Calculated properties

formula, symmetry, case, measured, method, VBM depth below vacuum [eV]
Bi2Te3, R-3m, "sheet, 1 layer", Bi2Te3 (R-3m): ionisation energy = 5.3 eV (photoemission threshold), HSE06, 5.7
PdTeSe(112̄0) slab, P3m1, 3.9 Å film, -, PBEsol, 4.3